Simulation summary

A Zn atom (bonded to 5 O; 3.71 Å from the defect) at an O vacancy holding one H (charge -1; as H on metal; the missing O was bonded to 1 Ga and 2 Zn; nearest metals Ga at 1.5 Å, Zn at 1.7 Å, Zn at 1.8 Å, Zn at 2.7 Å and Ga at 3.3 Å) in amorphous In-Ga-Zn-O (In:Ga:Zn = 1:3:6) was studied in LAK on r²SCAN geometries (remark: such values missed their lab check; a learned potential made the glass; metals trap two of the electrons, and in HSE06 such forms are almost never as stable as charge +1), where its quadrupole coupling C_Q of ⁶⁷Zn equals -6.3 MHz. A Zn atom (bonded to 4 O at 1.97 to 2.00 Å) in amorphous In-Ga-Zn oxide (In:Ga:Zn = 2:1:2) (defect-free, quenched sample 1) was studied in r²SCAN with semicore states (remark: such values missed their lab check; a learned potential made the glass), where its quadrupole coupling C_Q of ⁶⁷Zn equals 17.1 MHz. A Zn atom (bonded to 4 O; to 5 O without the defect; 2.41 Å from the defect) at an O vacancy (charge 0; the missing O was bonded to 2 In and 2 Zn; nearest metals In at 1.6 Å, In at 1.9 Å, Zn at 2.4 Å, Zn at 3.1 Å and Ga at 3.6 Å) in reduced-density amorphous InGaZnO4 (ρ = 5.53 g cm⁻³) was studied in LAK on r²SCAN geometries (remark: such values missed their lab check; a learned potential made the glass), where its quadrupole coupling C_Q of ⁶⁷Zn equals -16.8 MHz. A Zn atom (bonded to 3 O and 1 H; to 4 O without the defect; 1.82 Å from the defect) at an O vacancy holding one H (charge -1; as H on metal; the missing O was bonded to 1 In, 1 Ga and 2 Zn; nearest metals Zn at 2.0 Å, Ga at 2.0 Å, In at 2.1 Å, Zn at 2.3 Å and Zn at 3.4 Å) in amorphous In-Ga-Zn-O (In:Ga:Zn = 1:1:2) was studied in LAK on r²SCAN geometries (remark: such values missed their lab check; a learned potential made the glass; it may ionize in a larger cell; metals trap two of the electrons, and in HSE06 such forms are almost never as stable as charge +1), where its quadrupole coupling C_Q of ⁶⁷Zn equals 26.1 MHz. A Zn atom (bonded to 3 O and 1 H; to 4 O without the defect; 1.68 Å from the defect) at an O vacancy holding one H (charge +1; as H on metal; the missing O was bonded to 1 In and 3 Zn; nearest metals Zn at 1.9 Å, Zn at 1.9 Å, Zn at 2.5 Å, In at 2.7 Å and In at 3.3 Å) in amorphous In-Zn oxide (In:Zn = 1:3) was studied in r²SCAN (remark: such values missed their lab check; a learned potential made the glass; the structure isn't a minimum in HSE06), where its quadrupole coupling C_Q of ⁶⁷Zn equals 15.8 MHz and its field-gradient asymmetry η equals 0.50. Within r²SCAN with semicore states, a Zn atom (bonded to 4 O at 1.87 to 2.10 Å) in amorphous In-Ga-Zn-O (In:Ga:Zn = 1:3:2) (quenched sample no. 4, free of defects) (remark: such values missed their lab check; a learned potential made the glass) is found to have a quadrupole coupling C_Q of ⁶⁷Zn of 24.6 MHz. Within r²SCAN, a Zn atom (bonded to 4 O at 1.91 to 2.07 Å) in amorphous In-Ga-Zn oxide (In:Ga:Zn = 5:1:3) (defect-free, quenched sample 4) (remark: such values missed their lab check; a learned potential made the glass) is found to have a quadrupole coupling C_Q of ⁶⁷Zn of 17.8 MHz and a field-gradient asymmetry η of 0.47. A Zn atom (bonded to 4 O; 3.38 Å from the defect) at an O vacancy (charge +2; the missing O was bonded to 1 Ga and 2 Zn; nearest metals Zn at 2.0 Å, Ga at 2.0 Å, Zn at 2.5 Å, Zn at 3.2 Å and Ga at 3.2 Å) in amorphous ternary oxide containing gallium and zinc in a mole ratio of 1 to 5 was studied in r²SCAN (remark: such values missed their lab check; a learned potential made the glass; the sign means little, as η is near 1), where its quadrupole coupling C_Q of ⁶⁷Zn equals -38.9 MHz and its field-gradient asymmetry η equals 0.92. A Zn atom (bonded to 4 O at 1.92 to 2.05 Å) in amorphous In-Zn oxide (In:Zn = 2:1) (defect-free, quenched sample 1) was studied in r²SCAN (remark: such values missed their lab check; a learned potential made the glass), where its quadrupole coupling C_Q of ⁶⁷Zn equals -19.2 MHz and its field-gradient asymmetry η equals 0.79. A Zn atom (bonded to 4 O at 1.95 to 2.01 Å) in amorphous ternary oxide containing indium and zinc in a mole ratio of 1 to 1 (quenched sample no. 4, free of defects) was studied in r²SCAN with semicore states (remark: such values missed their lab check; a learned potential made the glass), where its quadrupole coupling C_Q of ⁶⁷Zn equals 26.3 MHz. A Zn atom (bonded to 4 O; 2.05 Å from the defect) at an O vacancy (charge 0; the missing O was bonded to 2 In, 1 Ga and 1 Zn; nearest metals Ga at 1.5 Å, In at 1.9 Å, Zn at 2.0 Å, In at 2.6 Å and Ga at 3.0 Å) in amorphous In-Ga-Zn oxide (In:Ga:Zn = 3:1:2) was studied in LAK on r²SCAN geometries (remark: such values missed their lab check; a learned potential made the glass), where its quadrupole coupling C_Q of ⁶⁷Zn equals 28.7 MHz. A Zn atom (bonded to 4 O and 1 H; to 5 O without the defect; 1.81 Å from the defect) at interstitial H (charge -1; as H on metal; nearest metals Zn at 1.7 Å, Zn at 1.8 Å, Zn at 1.9 Å, Ga at 3.1 Å and Ga at 3.5 Å) in amorphous ternary oxide containing gallium and zinc in a mole ratio of 2 to 1 was studied in LAK on r²SCAN geometries (remark: such values missed their lab check; a learned potential made the glass; usually not the lowest form at this charge; includes a lasting rearrangement of the glass), where its quadrupole coupling C_Q of ⁶⁷Zn equals -15.1 MHz. Within HSE06 on r²SCAN geometries, a Zn atom (bonded to 4 O; 3.23 Å from the defect) at interstitial H (charge -1; as H on metal; nearest metals Zn at 1.7 Å, Ga at 1.7 Å, Zn at 3.1 Å, Ga at 3.2 Å and Zn at 3.2 Å) in amorphous Ga-Zn oxide (Ga:Zn = 5:1) (remark: such values missed their lab check; a learned potential made the glass; usually not the lowest form at this charge; includes a lasting rearrangement of the glass) is found to have a quadrupole coupling C_Q of ⁶⁷Zn of -13.3 MHz. Within r²SCAN, a Zn atom (bonded to 4 O at 1.99 to 2.04 Å) in amorphous ternary oxide containing indium and zinc in a mole ratio of 1 to 2 (quenched sample no. 1, free of defects) (remark: such values missed their lab check; a learned potential made the glass) is found to have a quadrupole coupling C_Q of ⁶⁷Zn of -17.0 MHz and a field-gradient asymmetry η of 0.27. Within HSE06 on r²SCAN geometries, a Zn atom (bonded to 3 O; to 4 O without the defect; 2.58 Å from the defect) at an O vacancy holding two H (charge +2; as one H on metal and a hydroxyl; the missing O was bonded to 2 In and 2 Zn; nearest metals Zn at 1.9 Å, In at 2.2 Å, In at 2.2 Å, Zn at 2.6 Å and Zn at 3.5 Å) in amorphous In-Ga-Zn oxide (In:Ga:Zn = 2:1:1) (remark: such values missed their lab check; a learned potential made the glass) is found to have a quadrupole coupling C_Q of ⁶⁷Zn of 58.1 MHz. A Zn atom (bonded to 4 O at 1.89 to 2.10 Å) in amorphous In-Ga-Zn-O (In:Ga:Zn = 1:2:1) (quenched sample no. 2, free of defects) was studied in r²SCAN with semicore states (remark: such values missed their lab check; a learned potential made the glass), where its quadrupole coupling C_Q of ⁶⁷Zn equals 22.9 MHz.